When tetragonal-phase HfO₂ with space group P42/nmc (clamped to the polar phase's (111) plane at 0% biaxial strain, in its own lowest orientation) is calculated with r2SCAN+rVV10 (remark: this method missed its lab check), the energy relative to the polar orthorhombic Pca2_1 film is 81.8 meV per formula unit.